Calculations on a (010) film of CuGeHf2 (about 8 Å thick (on the ordered crystal's own axes), with Zn for the outermost Cu) with PBEsol yield a WF of 4.18 eV. Calculations on tetragonal AlPd2SbZr2(110) surface [I-42d] (6.6 Å film) with WC yield a WF of 3.92 eV. Calculations on the (001) surface of MgAg8In2 [C2/m] (12.6 Å film) with r²SCAN yield a WF of 4.13 eV. With r²SCAN, we obtain for orthorhombic Ir5Ti(100) surface [Cmmm] (7.6 Å film) a WF of 5.02 eV. With PBEsol, we obtain for orthorhombic Mn6MoTi5(001) surface [Immm] (6.2 Å film) a WF of 4.66 eV. Calculations on tetragonal CaGa4(100) surface [I4/mmm] (6.5 Å film) with r2SCAN+D3(BJ)-ATM yield a WF of 4.15 eV. Calculations on tetragonal MoNZr(100) surface [P4/nmm] (11.2 Å film) with r²SCAN yield a WF of 3.22 eV. With r²SCAN, we obtain for the (110) surface of Mn5Fe2Ni3 [P4/mmm] (4.0 Å film) a WF of 3.93 eV. With HSE06, we obtain for orthorhombic AsBaPt3(110) surface [Cmcm] (10.9 Å film) a WF of 3.44 eV. With r²SCAN, we obtain for the (100) surface of CaPt2Ga2 [P4/nmm] (8.2 Å film) a WF of 3.82 eV. Calculations on monoclinic CoGe2Zr2(010) surface [C2/m] (7.9 Å film) with r2SCAN+rVV10 yield a WF of 4.35 eV. Calculations on orthorhombic TiV5W6(001) surface [Immm] (19.5 Å film) with optB88-vdW yield a WF of 4.62 eV.